Calculated properties

formula & symmetry & theory & shear modulus [GPa] & Young's modulus [GPa] & Poisson ratio & density [g/cm³] & hydrostatic bulk modulus [GPa] & universal anisotropy index & measured \\
\hline
Sr16Ti12O39 & P1 & r²SCAN+U & 87.0 & 218 & 0.25 & 4.99 & 148 & 0.05 & - \\
La4AsP2S & Imma & r²SCAN+rVV10 & 47.3 & 118 & 0.25 & 5.47 & 78.9 & 0.91 & - \\
Ni3Mn3S8 & R-3m & DFT (r2SCAN) & 40.0 & 102 & 0.27 & 4.41 & 73.6 & 0.21 & - \\
TiWB4 & Immm & DFT (r2SCAN) & 227 & 545 & 0.20 & 8.89 & 304 & 0.19 & - \\
rock-salt PuBi & - & r²SCAN+rVV10 & 25.2 & 65.0 & 0.29 & 11.2 & 51.8 & 4.3 & density 11.62 g/cm³ (NaCl type, X-ray density, X-ray diffraction), bulk modulus 61 GPa (NaCl type) \\
V3O4F2 & Pmn21 & r²SCAN+U & 87.9 & 229 & 0.30 & 4.46 & 190 & 1.2 & - \\
Ca4GaSi3 & Pmm2 & DFT (r2SCAN) & 41.0 & 97.7 & 0.19 & 2.68 & 52.6 & 0.09 & - \\
KPdF3 & Pm-3m & DFT (r2SCAN) & 26.4 & 71.0 & 0.34 & 4.34 & 75.6 & 3.6 & KPdF3 (orthorhombic, GdFeO3 type, Pnma): density 4.4 g/cm³ (calculated from X-ray cell) \\